Computed values

Compound	Space group	Method	Calculated VBM–CBM gap [eV]	measured
Li3Bi	P63/mmc	vdW-DF-C09	0.42	Li3Bi (Fm-3m): band gap = 0.7 eV (thermal gap)